DFT results

Task: estimate the LDA result for tetragonal AuSn₄ (I4₁/a).
Answer: density of states within about 0.2 eV of the Fermi level 0.476 states/eV per atom

Q: What does optB86b-vdW give for orthorhombic CaCuO₂ (Cmmm)?
A: The density of states within about 0.2 eV of the Fermi level is 0.233 states/eV per atom.

Task: estimate the HSE06 result for tetragonal CoPt₈(100) (I4/mmm) (16.5 Å thin film).
Answer: density of states within about 0.2 eV of the Fermi level 0.594 states/eV per atom, spin polarisation near the Fermi level -8.46 % and largest spin moment on one atom 2.531 μB

Task: estimate the r²SCAN result for rhombohedral PtAgBi₆ (R3̄).
Answer: density of states within about 0.2 eV of the Fermi level 0.483 states/eV per atom, shear modulus (Hill average) 8.36 GPa, Young's modulus (Hill average) 23.68 GPa, elastic constant C11 69.41 GPa, elastic constant C12 59.26 GPa and elastic constant C13 42.43 GPa

Q: What does PBEsol give for hexagonal Ca₆NiSb₂(101̄0) (P6̄2m) (7.1 Å thin film)?
A: The density of states within about 0.2 eV of the Fermi level is 0.573 states/eV per atom.

Q: What does PBEsol give for tetragonal Y₄HfRh₅(110) (P4/mmm) (4.7 Å thin film) (remark: doubtful)?
A: The density of states within about 0.2 eV of the Fermi level is 0.676 states/eV per atom.

Q: What does rMS-RPBEl give for rhombohedral Y₃C(112̄0) (R3̄m) (8.9 Å thin film)?
A: The density of states within about 0.2 eV of the Fermi level is 1.080 states/eV per atom.

Task: estimate the HSE06 result for tetragonal Ca₂PdIn(110) (P4/mmm) (9.9 Å thin film).
Answer: density of states within about 0.2 eV of the Fermi level 0.360 states/eV per atom

Q: What does r²SCAN give for tetragonal LaNiRhSn₂(100) (P4/nmm) (4.4 Å thin film) (remark: doubtful)?
A: The density of states within about 0.2 eV of the Fermi level is 0.842 states/eV per atom.

Q: What does HSE06 give for MoPt2 (Immm)?
A: The density of states within about 0.2 eV of the Fermi level is 0.503 states/eV per atom and the mean Fermi velocity is 6.354 10⁵ m/s.

Task: estimate the PBEsol result for the (101) surface of BaPt4Al4 (I4/m) (8.2 Å film) (remark: doubtful).
Answer: density of states within about 0.2 eV of the Fermi level 0.412 states/eV per atom

Q: What does PBEsol give for tetragonal TbRh₂Ge₂ (I4/mmm)?
A: The density of states within about 0.2 eV of the Fermi level is 1.679 states/eV per atom, the spin polarisation near the Fermi level is -71.14 % and the largest spin moment on one atom is 5.844 μB.
As measured, TbRh2Ge2 (I4/mmm) has an ordered moment of 9.4 μB (for Tb).

Q: What does LDA give for PtPd5 (C2/m)?
A: The density of states within about 0.2 eV of the Fermi level is 2.174 states/eV per atom.

Task: estimate the optPBE-vdW result for tetragonal SrYSb(100) (I4/mmm) (9.5 Å thin film).
Answer: density of states within about 0.2 eV of the Fermi level 1.088 states/eV per atom

Q: What does HSE06 give for the (101) surface of V5Pt4Ni (P4/mmm) (10.5 Å film)?
A: The density of states within about 0.2 eV of the Fermi level is 0.657 states/eV per atom.

Q: What does PBEsol give for a slab cut parallel to the (001) plane of ordered Ta₀.₈Nb₀.₂C (ca. 9 Å thick, outermost tantalum exchanged for titanium)?
A: The density of states within about 0.2 eV of the Fermi level is 0.200 states/eV per atom.

Task: estimate the rMS-RPBEl result for monoclinic W₃Ag₂ (C2/m).
Answer: density of states within about 0.2 eV of the Fermi level 0.620 states/eV per atom

Task: estimate the HSE06 result for the (110) surface of Ca2AuGa (P4/mmm) (7.6 Å film).
Answer: density of states within about 0.2 eV of the Fermi level 0.557 states/eV per atom

Task: estimate the r²SCAN-L result for orthorhombic Mg₃Pd₃Ga₂(001) (Cmcm) (19.6 Å thin film).
Answer: density of states within about 0.2 eV of the Fermi level 0.339 states/eV per atom

Q: What does HSE06 give for Au8Sb (I4/mmm)?
A: The density of states within about 0.2 eV of the Fermi level is 0.261 states/eV per atom.

Task: estimate the r²SCAN result for tetragonal Ta₅Mo₃(110) (P4/mmm) (11.4 Å thin film).
Answer: density of states within about 0.2 eV of the Fermi level 0.729 states/eV per atom

Task: estimate the r²SCAN result for tetragonal ordered Mg₀.₂Zn₀.₈Pt (P4/mmm).
Answer: density of states within about 0.2 eV of the Fermi level 0.203 states/eV per atom

Task: estimate the HSE12 result for the (110) surface of Co4NiIn5 (P4/mmm) (4.4 Å film).
Answer: density of states within about 0.2 eV of the Fermi level 0.252 states/eV per atom, spin polarisation near the Fermi level 15.81 % and largest spin moment on one atom 1.983 μB

Q: What does HSE06 give for orthorhombic Pd₃Bi(100) (Pmma) (11.7 Å thin film)?
A: The density of states within about 0.2 eV of the Fermi level is 0.374 states/eV per atom.

Task: estimate the r²SCAN result for tetragonal Rh₄CoNi₄ (I4/mmm).
Answer: density of states within about 0.2 eV of the Fermi level 1.050 states/eV per atom, spin polarisation near the Fermi level -21.28 % and largest spin moment on one atom 2.134 μB

Task: estimate the LDA result for monoclinic Ti₃V₂N₄(001) (C2/m) (18.6 Å thin film).
Answer: density of states within about 0.2 eV of the Fermi level 0.564 states/eV per atom

Q: What does PBEsol give for monoclinic Ti₆CoCu₅(001) (C2/m) (6.3 Å thin film)?
A: The density of states within about 0.2 eV of the Fermi level is 1.317 states/eV per atom, the spin polarisation near the Fermi level is 11.67 % and the largest spin moment on one atom is 0.510 μB.

Task: estimate the BLYP result for the (100) surface of Rh5Pt2 (I4/mmm) (6.7 Å film).
Answer: density of states within about 0.2 eV of the Fermi level 1.800 states/eV per atom

Task: estimate the r²SCAN result for the (110) surface of Ta3NbC (C2/m) (9.4 Å film).
Answer: density of states within about 0.2 eV of the Fermi level 0.824 states/eV per atom

Task: estimate the HSE06 result for monoclinic Mn₃Fe₄(110) (C2/m) (7.6 Å thin film).
Answer: density of states within about 0.2 eV of the Fermi level 0.357 states/eV per atom, spin polarisation near the Fermi level -37.54 % and largest spin moment on one atom 3.643 μB

Task: estimate the vdW-DF2 result for orthorhombic La₂Rh₂Pd(100) (Immm) (4.6 Å thin film).
Answer: density of states within about 0.2 eV of the Fermi level 0.609 states/eV per atom

Q: What does PBEsol give for tetragonal RhCu₈(110) (I4/mmm) (16.1 Å thin film)?
A: The density of states within about 0.2 eV of the Fermi level is 0.458 states/eV per atom.